Computed values

Within r²SCAN, barium yttrium oxide (space group #63) is found to have a volume of 15.8 Å3/atom.

Within r²SCAN+rVV10, InI2Br (space group #1) is found to have a volume of 36.7 Å3/atom.

Within r²SCAN, α-PbO2-type magnesium dihydride is found to have a net magnetic moment μ of 0.00 μB per atom.

SiAsO3F (space group Pnma) was studied in r²SCAN+rVV10, where its crystallographic density Dx equals 3.39 g/cm^3, its energy above the lowest-energy combination of other phases equals 24 meV atom⁻¹ and its E_coh equals 5.26 eV/atom.

Within r²SCAN, Ra2MgPoO6 (space group #225) is found to have a heat of formation of -2.20 eV/atom.

Within r²SCAN, K2Ni3S2 (space group R-3m) is found to have a volume of 23.5 Å3/atom.

RuVSe (ruthenium vanadium selenide) (space group #216) was studied in GGA-PBE, where its crystallographic density Dx equals 7.67 g/cm^3, its energy above the lowest-energy combination of other phases equals 360 meV atom⁻¹, its E_coh equals 5.03 eV/atom and its electronic density of states at the Fermi level N(EF) equals 0.68 per eV per atom.

Within r²SCAN+U, LaNiO2(OH) (space group Pmc21) is found to have a volume of 10.8 Å3/atom.

Within r²SCAN+U+rVV10, CoReO4 (cobalt rhenium oxide) (space group #65) is found to have a volume of 10.6 Å3/atom.

NaYCl4 (space group P2/m) was studied in r²SCAN+rVV10, where its heat of formation equals -2.50 eV/atom.

Within r²SCAN+rVV10, CsTl2ScCl6 (space group F-43m) is found to have a volume of 32.2 Å3/atom.

Within HSE, natisite-type Li2TiGeO5 is found to have a calculated electronic band gap of 5.56 eV.

intermetallic SrPtAl (space group #62) was studied in r²SCAN, where its crystallographic density Dx equals 7.54 g/cm^3, its E_coh equals 4.58 eV/atom and its electronic density of states at the Fermi level N(EF) equals 0.48 per eV per atom.

cubic rubidium perchlorate was studied in DD-r²SCANH with spin-orbit coupling, where its energy by which the lowest direct gap exceeds the band gap with the DD-r2SCANH functional equals 0.00 eV.

CsCr2F6 (space group Imma) was studied in r²SCAN+U+rVV10, where its heat of formation equals -3.00 eV/atom.

Within GGA-PBE, TlSr2I5 (thallium strontium iodide) (space group #140) is found to have a net magnetic moment μ of 0.00 μB per atom.